First-principles data

The (110) facet of NiRu₄ [Immm] (slab thickness = 8.6 Å) was studied in LDA, where its electron work function equals 5.40 eV. The (010) facet of Zr₄BTe₄ [C2/m] (slab thickness = 7.5 Å) was studied in r2SCAN, where its electron work function equals 4.13 eV. The (110) surface of WCu4Al3 [P4/mmm] (5.8 Å film) was studied in PBEsol, where its electron work function equals 4.52 eV. The (010) facet of SnAgNi₂ [Ama2] (slab thickness = 9.6 Å) was studied in HSE06, where its electron work function equals 4.52 eV. The (110) facet of Y₈Ca [I4/mmm] (slab thickness = 22.6 Å) was studied in HSE06, where its electron work function equals 2.75 eV. Within HSEsol, the (100) facet of NiHf₃Ge₂ [Pnma] (slab thickness = 15.9 Å) is found to have an electron work function of 4.30 eV. The (110) facet of AlCuRh₂ [Fm-3m] (slab thickness = 8.3 Å) was studied in HSE06, where its electron work function equals 4.89 eV. Within HSE06, the (101) facet of CoSc₄ [I4/m] (slab thickness = 5.9 Å) is found to have an electron work function of 3.39 eV. The (100) facet of Hf₅C₄N [C2/m] (slab thickness = 4.7 Å) was studied in BEEF-vdW, where its electron work function equals 4.50 eV. The (10-10) facet of AgAu₂RhSc₄ [R-3m] (slab thickness = 6.8 Å) was studied in HISS, where its electron work function equals 3.40 eV. Within HSE12s+SOC, the (11-20) facet of ZnPtSr [P-6m2] (slab thickness = 10.8 Å) is found to have an electron work function of 3.07 eV. Within r2SCAN, the (110) facet of SnRh₂Y₃ [P4/mmm] (slab thickness = 9.5 Å) is found to have an electron work function of 3.54 eV. The (110) facet of AgPd₄Ca₅ [P4/mmm] (slab thickness = 7.4 Å) was studied in LDA, where its electron work function equals 3.43 eV. Within optB86b-vdW, a (10-10) film of Mg3Sc3Pd2Au (about 12 Å thick (on the ordered crystal's own axes), with In for the outermost Mg) is found to have an electron work function of 3.90 eV. The (010) facet of CuSc₃ [Immm] (slab thickness = 4.8 Å) was studied in r2SCAN, where its electron work function equals 3.40 eV. The (110) facet of Zn₂AuZr [Fm-3m] (slab thickness = 9.0 Å) was studied in TM, where its electron work function equals 4.30 eV. Within v2-sregTM, a 2D slab of Bi₃Te₄ [R-3m] (1L) is found to have an electron work function of 4.35 eV. Within r2SCAN, a slab cut parallel to the (100) plane of Co₂CaP₂ (film thickness ~8 Å, plane indexed on the ordered lattice, Sr replacing the outermost Ca atoms) is found to have an electron work function of 3.40 eV. Within N12, the (010) surface of YSc5P6 [C2/m] (16.9 Å film) is found to have an electron work function of 4.02 eV. The (111) surface of Pd3Ag [Pm-3m] (4.5 Å film) was studied in PBEsol, where its electron work function equals 5.21 eV. Within HISS, a slab cut parallel to the (001) plane of Al₃Fe₄ (t_film ≈ 10 Å, surface ∥ parent {100}_cubic, outermost Al → In) (remark: doubtful) is found to have an electron work function of 3.94 eV. Within r²SCAN+D3(BJ), the (001) surface of La3InSn3 [C2/m] (14.7 Å film) is found to have an electron work function of 2.97 eV. Within PBEsol, the (10-10) facet of PbZnYb [P6₃mc] (slab thickness = 4.1 Å) is found to have an electron work function of 3.79 eV. Within LDA, the (10-10) surface of AgCuNiSn [R-3m] (5.0 Å film) is found to have an electron work function of 4.60 eV.